formula & space group & case & functional & calculated band gap [eV] \\
\hline
Sc4CdCu2Zn & R-3m & -1.5% biaxial strain in the (0001) plane & HSEsol+SOC & 0.00 \\
CdSnSSe & Pmm2 & - & HSE06 & 0.00 \\
CoAu$_{2}$Pd & #123 & - & vdW-DF & 0.00 \\
CS$_{14}$ & #166 & under 1.5 GPa & HSE06+D3 & 3.50 \\